r2SCAN gives the neutral V(O) defect in triclinic WBa3Rb5Sb3O16 (P1) (μ_O at the O-rich limit) a defect formation energy of 2.17 eV. r2SCAN gives O in dilute solid solution in rhombohedral Ti4Sc5N7 (R-3m) a heat of solution of O on N's site of -7.28 eV, a heat of solution of O on N's site at saturation of -0.27 eV and a change of volume by one atom of O on N's site of -1.3 Å³. r2SCAN gives orthorhombic Pt5Mn2W (Cmmm) a shear modulus of 103 GPa and a Young's modulus of 268 GPa. r2SCAN gives hexagonal Be3Cu(10-10) (P63/mmc) an adsorption energy of OH by r2SCAN of -0.76 eV, an adsorption energy of Cl by r2SCAN of -1.11 eV and an adsorption energy of Cl less that of OH by r2SCAN of -0.34 eV.